DFT results

Crystal	Symmetry	Case	Method	Near-Fermi-level density of states (DOS, window half-width ≈ 0.4 eV) [states/eV per atom]
AgSn2	I4/mmm	Pb substituting for Sn, 1 in 18	BEEF-vdW	0.395